Crystal & Symmetry & Case & Method & Remark & Electron-wind coefficient K = Z*$_{wind}$ ρ for current along the jump (negative for a push along the electron flow) [micro-ohm cm] \\
\hline
gold (Au) & No. 225 & migration of a substitutional In impurity atom into a neighboring V_Au, hop length 2.92 Å, hop vector (0, 0.5, 0.5) in units of the lattice vectors a, b, c & LAK + a wind-force scattering model & the same calculation in r2SCAN missed its lab check & -186 \\
ruthenium (Ru) & No. 194 & migration of a substitutional Re impurity atom into a neighboring V_Ru, hop length 2.7 Å, hop vector (1, 1, 0) in units of the lattice vectors a, b, c & PBEsol + a wind-force scattering model & the same calculation in r2SCAN missed its lab check; its sign is often wrong in transition metals & 177 \\
Al1 Cu3 & No. 59 & single Cu self-diffusion hop by the vacancy mechanism, jump between Cu Wyckoff positions from 2b to 4e, length 2.57 Å, fractional displacement (0, -0.25, 0.5), lattice parameter a smaller than b & PBEsol + a wind-force scattering model & the same calculation in r2SCAN missed its lab check & -126 \\
platinum silicide (PtSi) & No. 62 & single Pt self-diffusion hop by the vacancy mechanism, hop length 2.9 Å, hop vector (0.01, -0.5, -0.38) in units of the lattice vectors a, b, c & r2SCAN + a wind-force scattering model & this method missed its lab check; the crystal distorts easily, so it may depend on the cell; its sign is often wrong in transition metals & -275 \\
niobium (Nb) & No. 229 & migration of a substitutional W impurity atom into a neighboring V_Nb, hop length 2.86 Å, hop vector (0.5, 0.5, 0.5) in units of the lattice vectors a, b, c & LAK + a wind-force scattering model & the same calculation in r2SCAN missed its lab check; its sign is often wrong in transition metals & 121 \\
Os2Al3 & I4/mmm & jump of one host Os atom into a neighboring Os vacancy, 3.03 Å jump with fractional vector 0, 0, 0.21 & PBEsol + a wind-force scattering model & the same calculation in r2SCAN missed its lab check; its sign is often wrong in transition metals & -224 \\
palladium silicide (Pd$_2$Si) & No. 189 & single Si self-diffusion hop by the vacancy mechanism, 3.5 Å hop between symmetry-equivalent Si sites (Wyckoff 1b), jump vector (0, 0, 1) in fractional coordinates & PBEsol + a wind-force scattering model & the same calculation in r2SCAN missed its lab check; the crystal distorts easily, so it may depend on the cell; may depend on the cell's size; another atom leaves its site on the way; its sign is often wrong in transition metals & 79 \\
rhodium (Rh) & No. 225 & migration of a substitutional Hf impurity atom into a neighboring V_Rh, hop length 2.69 Å, hop vector (0, 0.5, 0.5) in units of the lattice vectors a, b, c & LAK + a wind-force scattering model & the same calculation in r2SCAN missed its lab check; its sign is often wrong in transition metals & 61 \\